First-principles data

Compound & Case & Method & Remark & Length of the shortest adsorbate-to-surface O-Zr bond [Å] \\
\hline
O$_{3}$ on clean ZrN(100) & not dissociated, surface concentration 0.73E14 cm-2 & rev-vdW-DF2 & the program warned about an electronic state; at best metastable, as a reacted form is lower in r2SCAN+rVV10 & 2.27 \\